DFT results

With PET-OMat-S (machine-learned potential), we obtain for tetragonal Co5Pd3 (I4/mmm) a bulk modulus of 161 GPa.